Within r²SCAN, an H atom (neighbours Zn at 1.62 Å (which has 4 O), In at 2.07 Å (5 O); nearest O at 2.56 and 2.61 Å) at interstitial H (charge -1; as H on metal; nearest metals Zn at 1.6 Å, In at 2.1 Å, Zn at 2.6 Å, Zn at 3.2 Å and Zn at 3.2 Å) in amorphous In-Zn oxide (In:Zn = 1:5) (remark: such values missed their lab check, which had only other elements; a learned potential made the glass; usually not the lowest form at this charge) is found to have a ²H quadrupole coupling constant C_Q of 0.048 MHz and an EFG tensor asymmetry of 0.54.